{"compound": "SrZn2InGa", "space_group": "I4mm", "system": "(100) surface, 8.8 Å film", "method": "DFT-LDA", "DOS near EF (about ±0.2 eV) [states/eV per atom]": 0.467}
{"compound": "Si6Sn", "space_group": "Cm, no. 8", "system": "neutral Si antisite on the Sn site (site 1 of 2), 42-atom cell", "method": "HSE06 hybrid DFT", "calculated max. energy gap near EF [eV]": 0.472, "calculated HOMO-LUMO gap [eV]": 0.472}
{"compound": "CoMn2S6", "space_group": "C2/m, no. 12", "method": "HSE06 hybrid DFT", "remark": "doubtful: it includes the strain energy of another functional's geometry", "ΔEf [eV atom⁻¹]": -0.45}
{"compound": "Ru3Co4Rh", "space_group": "Pmm2", "method": "DFT (PBEsol)", "magnetic moment per atom [μB/atom]": 0.61}
{"compound": "Ba2LaORuS5", "space_group": "I4mm, no. 107", "method": "HSE06 hybrid DFT", "remark": "not the ground state", "magnetic moment per atom [μB/atom]": 0.30}
{"compound": "ZrSn3S7Se", "space_group": "P1", "system": "As substituting for S (site 3 of 7), 1 in 14", "method": "DD-RSH-CAM", "calculated max. energy gap near EF [eV]": 0.412, "calculated HOMO-LUMO gap [eV]": 0.412, "net spin magnetic moment per cell [μ_B]": 1, "largest atomic spin magnetic moment [μ_B]": 0.456}
{"compound": "GeOZr3", "space_group": "Cmcm, no. 63", "system": "(100) surface plane, 7.0 Å film", "method": "DFT-LDA", "DOS near EF (about ±0.2 eV) [states/eV per atom]": 0.729}
{"compound": "ZrTiAg", "space_group": "P4/nmm", "method": "r2SCAN meta-GGA", "K0 [GPa]": 114}
{"compound": "Cu4Hf2Ni3", "space_group": "C2/m, no. 12", "system": "(001) surface plane, 6.0 Å film", "method": "r2SCAN meta-GGA", "surface energy [J/m2]": 1.85}
{"compound": "MoN3Ta2", "space_group": "P-6m2, no. 187", "system": "(11-20) surface plane, 7.3 Å film", "method": "r2SCAN+rVV10", "remark": "doubtful: it includes the strain energy of another functional's geometry", "surface energy [J/m2]": 3.07}
{"compound": "TiCl2", "space_group": "R3m", "system": "sheet, 3 layers", "method": "r2SCAN+rVV10", "reciprocal of the direction-averaged inverse hole effective mass [mₑ]": 0.599}
{"compound": "CuGaU", "space_group": "P63/mmc, no. 194", "system": "(10-10) surface plane, 7.9 Å film", "method": "PBEsol+SOC", "E_vac − EF [eV]": 4.59}
{"compound": "GeSiTi", "space_group": "P2/c, no. 13", "system": "(001) surface plane, 6.3 Å film", "method": "DFT-LDA", "remark": "doubtful: it includes the strain energy of another functional's geometry", "surface energy [J/m2]": 1.86}
{"compound": "BeGeLi2", "space_group": "Imm2, no. 44", "method": "DFT (PBEsol)", "calculated bandgap energy [eV]": 0.18}
{"compound": "AlPt4Sc2Si", "space_group": "Amm2, no. 38", "system": "(010) surface plane, 8.8 Å film", "method": "r2SCAN+SOC", "remark": "doubtful: it includes the strain energy of another functional's geometry", "surface energy [J/m2]": 1.88}
{"compound": "HfPd2Pt", "space_group": "Cmcm, no. 63", "method": "DFT (PBEsol)", "remark": "without LO-TO splitting", "highest optical phonon frequency at Γ [cm-1]": 213}